Simulation summary

With DFT-r2SCAN, we obtain for AuBaCa2 (space group Immm) an electric field gradient (EFG) Vzz at barium nuclei of -6.65 ×10²¹ V/m², an EFG asymmetry (Ba) of 0.36, a magnitude of CQ(Ba) of 37.9 MHz, a highest pure quadrupole resonance frequency of barium of 19.4 MHz, an electric field gradient (EFG) Vzz at calcium nuclei of 2.03 ×10²¹ V/m² and an EFG asymmetry (Ca) of 0.25.